At the HSE06 on r2SCAN+rVV10 geometries level, a polar o-phase (Pca21) ZrO₂ (001) film with 4 layers of metal ions and vacuum on both sides (spontaneous polarization along c, (1×2) supercell, 1 O²⁻/53 Å² shifted from the − face to the + face) (remark: not checked against measurements) shows a bulk energy difference ΔE, parent phase minus monoclinic (P21/c) phase of 62.7 meV per cation. At the LDA on r2SCAN+rVV10 geometries level, a (111) slab in vacuum with 5 cation layers cleaved from bulk cubic HfO₂ (space group P4̄3m) (surface loading of 4 H₂O for every 44 Å² of each face) (remark: not checked against measurements) shows a bulk energy difference ΔE, parent phase minus monoclinic (P21/c) phase of 127.7 meV per cation. At the HSE06 on r2SCAN+rVV10 geometries level, a free-standing Hf₀.₅Zr₀.₅O₂ slab (parent phase: tetragonal P42/nmc, orientation: (110), cation layers: 6) (Miller indices referred to a 3.6 × 3.6 × 5.2 Å cell, alternating Hf and Zr planes, 1 O each replaced by 2 Cl per surface per 26 Å² cell) (remark: not checked against measurements) shows a bulk energy difference ΔE, parent phase minus monoclinic (P21/c) phase of 124.8 meV per cation.